Simulation summary

Within r²SCAN, the (110) surface plane of GaAs (film thickness 8.0 Å) is found to have an ionization energy of 5.20 eV. When the (110) surface of GaAs (F-43m) is measured, the ionisation energy is 5.5 eV (zinc blende, single crystal, (110) face, cleaved in UHV).